First-principles data

DFT (PBEsol) gives Zn3InSe3S (P4/mmm) a density of states within about 0.4 eV of the Fermi energy of 0.124 states/eV per atom and a max. Γ phonon freq. (computed cell) of 264.2 cm-1.
HSE06@PBE predicts that a sheet of 3R-MoSSe (R3m) (1 layer) has a calculated lowest direct band-gap energy E_dir of 2.311 eV.
DFT (PBE) gives HfTiN2 (P4/mmm) a density of states within about 0.4 eV of the Fermi energy of 0.422 states/eV per atom.
PBE+D3(BJ) gives an atomically thin sheet of SnSeS (#1) (2-layer slab) (remark: doubtful) an E_vac − E_VBM of 6.31 eV.
DFT (LDA) predicts that the point defect Nb_Mo⁰ in NbMoB4 (#47) (24-atom supercell, elemental reference states) (remark: doubtful: it includes the strain energy of another functional's geometry) has a defect formation enthalpy ΔHf of -1.38 eV.
DFT (PBE) predicts that the point defect Al_Ge in Ti2GeSi3 (#20) (sublattice concentration 1/4) has a density of states within about 0.4 eV of the Fermi energy of 0.395 states/eV per atom.
DFT (PBE) predicts that a film, in (100) orientation, of WMoGe2Si2 (approximately 8 Å thick, indexed in the ordered unit cell, with V on the outermost Ge sites) has an E_vac − EF of 3.99 eV.
DFT (PBE) gives the (100) surface of MoNi3 (Pmmn) (6.2 Å film) a density of states within about 0.2 eV of the Fermi energy of 0.962 states/eV per atom.
DFT (r2SCAN) gives a neutral Cu vacancy in AlCu (P4/mmm) (32-atom cell, Al-rich) a defect formation enthalpy ΔHf of -0.15 eV.
PBE+D3(BJ) gives Ca4ZnO5 (#87) a calculated largest gap near EF of 3.016 eV and a calculated HOMO-LUMO gap of 3.016 eV.
DFT (r2SCAN) gives the point defect Li_i⁰ in tetragonal Zn3P2 (40-atom cell, P-rich growth conditions) (remark: doubtful: it includes the strain energy of another functional's geometry) a defect formation enthalpy ΔHf of -0.36 eV.
DFT (PBE) predicts that TiCoSi (#189) has a formation enthalpy of -0.79 eV atom⁻¹.
DFT (LDA) predicts that WMo2S3Se3 (#8) (remark: doubtful) has an average electron effective mass of 0.59 m₀.
DFT (PBEsol) predicts that the point defect Li_Cu in CuSnO2 (#129) (Li doping level: 25%) has a density of states within about 0.4 eV of the Fermi energy of 0.314 states/eV per atom.
r²SCAN+D3(BJ)-ATM predicts that a KNa2AsO4(100) slab (#121) (11.5 Å thick film) (remark: doubtful: it includes the strain energy of another functional's geometry) has an E_surf of 0.68 J/m^2.
DFT (PBEsol) predicts that In2Ga2AlN5 (#44) has a lattice parameter a of 3.282 Å, a cell length b of 16.45 Å and a unit cell dimension c of 4.686 Å.